Simulation summary

## an O vacancy holding one H in amorphous InGaZnO4 (cooled at 3 K/ps)
HSE06 (relaxed in HSE06) results
remark: a learned potential made the glass; not checked against measurements; in r2SCAN it would probably ionise first at some sites
site-to-site standard deviation of the lowest H hopping barrier, metal-to-metal hops, q = +1: 0.71 eV
σ(E_m,min) over sites, metal-bound H → OH, q = +1: 0.28 eV